AlNiCu2 in Pmm2; PBEsol; calculated band-gap energy: 0.0 eV
tetragonal Ag$_2$GeMoN$_4$ in I-4, on the lattice of Na2GeMoN4; HSE06; calculated direct band gap: 2.230 eV
trigonal PdAuSn$_2$ in P-3m1; rMS-RPBEl (remark: doubtful); mean Fermi velocity ⟨v$_F$⟩: 9.672 10⁵ m/s
PbGe3 in C2/m; r²SCAN; ΔH$_f$: 0.2 eV atom⁻¹
MgPd2In3 in P6/mmm; PET-OMat-S (machine-learned potential); lowest ω$_{opt}$(Γ) (< 0 if imaginary): -66.83 cm⁻¹
trigonal Ca$_2$SnSe$_3$ in P-3m1; optB88-vdW; calculated band-gap energy: 1.5 eV
monoclinic Co$_2$Fe$_3$ in C2/m; PBEsol; crystal density: 8.632 g/cm3; average nearest-neighbor distance: 2.417 Å; cell parameter a: 11.54 Å; b-axis length: 3.946 Å; unit-cell parameter c: 2.437 Å; ∠(a, c) of the conventional cell: 98.19 degrees
tetragonal TiAu$_2$Zn in P4/mmm, on the lattice of ScAu2Zn; HISS; net magnetic moment μ: 0.3 μB per atom
HfZrTiTe6 in R3; optB88-vdW; density of electronic states g(E) within roughly 0.4 eV on either side of the Fermi level: 0.460 states/eV per atom
Pb3Mg2S5 in R-3m; PET-OMAD-S (machine-learned potential) (remark: without LO-TO splitting); ω$_{max}$(Γ): 326 cm⁻¹
cubic ZrPt$_3$B in Pm-3m; HSE06; lowest ω$_{opt}$(Γ) (< 0 if imaginary): -103.0 cm⁻¹
cubic YZrLi$_2$ in Fm-3m; r2SCAN+D3(BJ)-ATM; calculated band-gap energy: 0.0 eV
monoclinic ordered LuAl$_{0.5}$Ga$_{0.5}$N$_2$ in C2/m; PBEsol; static k value: 39
Al3InAsSb3 in Cm; r²SCAN; ΔH$_f$: -0.3 eV atom⁻¹
monoclinic Ag$_2$PbSnS$_2$Se$_2$ in C2; PET-MAD-S 1.6 (machine-learned potential); lowest ω$_{opt}$(Γ) (< 0 if imaginary): 32.57 cm⁻¹
Na2SnGeCl6 in R3, -1.5% uniaxial strain along [1-100]; PBEsol; lowest ω$_{opt}$(Γ) (< 0 if imaginary): 46.45 cm⁻¹; average high-frequency dielectric constant: 3.634; long-wavelength index of refraction (isotropic average): 1.906
rhombohedral Pb$_3$Ge$_7$ in R3m; PET-OMAD-S (machine-learned potential); ΔH$_f$: 0.2 eV atom⁻¹
orthorhombic AtCl$_3$ in Cmc2$_1$; HSE06+D3 (remark: doubtful: it relaxed to a cell whose proportions differ from the given one's by over 8%); calculated band-gap energy: 2.5 eV
orthorhombic CaIr$_2$B$_2$ in Fddd, on the lattice of SrIr2B2; r²SCAN; total EPC strength λ: 0.192; mean free path l$_e$ of conduction electrons at 300 K: 13.05 nm
In2BiSbS6 in Pmn21, +1.5% biaxial strain in the (100) plane; HSE06; largest S–ligand distance in the first coordination shell: 3.184 Å; (100) out-of-plane strain: -0.493 %
orthorhombic Ga$_2$AlAs$_3$ in C222; PET-MAD-S 1.6+D3(BJ) (machine-learned potential); volume: 22 Å3/atom
tetragonal Al$_7$P$_2$As$_2$Sb$_3$ in I-4m2; HSE06; calculated band-gap energy: 1.5 eV
rhombohedral Ga$_2$AlBP$_4$ in R3m, on the lattice of Ga2AlBAs4; PBEsol (remark: without LO-TO splitting); ω$_{max}$(Γ): 654 cm⁻¹
gamma-TiAl in P4/mmm; PBEsol; Debye temperature derived from elastic moduli: 567.5 K